{"formula": "AuCrS2 (gold chromium sulfide)", "sg": "P2/c", "xc": "r²SCAN", "remark": "not the ground state", "E_form [eV/atom]": -0.7}